DFT results

PET-OMAD-S (machine-learned potential) run on Sn2Cd2SeTe3 [Cmmm] finished: volume = 27.6 Å^3/atom
PET-OMat-S (machine-learned potential) run on Mg4TaAg5 [P4/mmm] finished: formation energy from the elements = -0.09 eV per atom
DFT (PBEsol) run on Ca3TiN3 [Cmcm] finished: volumetric mass density = 3.083 g/cc, mean nearest-neighbour distance = 2.116 Å, cell length a = 8.780 Å, b lattice parameter = 10.42 Å, c-axis lattice parameter = 4.950 Å, ⟨dNN⟩ (Ti site, 3-fold coordination) = 1.898 Å
r2SCAN meta-GGA run on BeAg2SiS4 [P1] finished: formation energy from the elements = -0.63 eV per atom